Simulation summary

| Crystal | Symmetry | System | Method | Result |
|---|---|---|---|---|
| HfTi | #5 | - | DFT-PBEsol | volume per atom 19.1 Å³ per atom |
| K₂MgH₂F₂ | #139 | (001) facet, 6.6 Å thick | DFT-PBEsol | separation of the film's two opposite outermost atomic planes 3.996 Å; smallest interatomic separation 1.998 Å |
| Ta2SSe3 | Pm | - | SCAN | N(E) within ~0.2 eV of EF 0.635 states/eV per atom |
| ZrTiSi₄ | #38 | (010) facet, 7.2 Å thick | DFT-PBEsol | N(E) within ~0.2 eV of EF 0.684 states/eV per atom |
| InGaN₂ | #115 | - | GFN1-xTB (tight binding) | alloy formation enthalpy from the F4̄3m parent compounds InN and GaN -63.44 meV per atom |
| Ge₄TeSe₃ | - | freestanding sheet | DFT (LDA) | EA 3.53 eV |
| GeSb₂Te₄ | #166 | (101̄1) facet, 3.8 Å thick | DFT (LDA) | surface energy 0.52 J/m2 |
| GaAlSe3 | Cm | (010) surface, 7.6 Å film | DFT-PBEsol | surface energy 0.30 J/m2 |